Calculated properties

Formula; Space group; Theory; Volume [Å³/atom]
TiW; P4/nmm; DFT-HSE06; 16.3
ordered Zr0.5Ti0.5V2; F-43m; AM05; 15.2